Simulation summary

[DD-PBE0 on HSE06 geometries] C (space group Fd-3m), Si on C's site next to a vacancy of C, charge +1, spin 1/2, about C2h symmetry, nucleus: C with 4 C at 1.53 to 1.54 Å, 4.44 Å from the atom with the most spin, mean of 4 alike: ¹³C isotropic hyperfine parameter a_iso = 2.79 MHz, b(¹³C) (where A∥ = a + 2b) = 0.85 MHz, site spin magnetisation (Voronoi-cell integration) = 0.005 electrons
[DD-PBE0 on HSE06 geometries] 4H-SiC (space group P63mc), vanadium (V, which isn't a vacancy) on Si's site next to a vacancy of C, 4H polytype, charge +1, spin 1, on the hexagonal site of C and the hexagonal site of Si, about C3v symmetry, nucleus: C with 4 Si at 1.88 to 1.89 Å, 3.83 Å from the atom with the most spin, mean of 3 alike: ¹³C isotropic hyperfine parameter a_iso = 0.91 MHz, b(¹³C) (where A∥ = a + 2b) = 0.34 MHz, site spin magnetisation (Voronoi-cell integration) = 0.001 electrons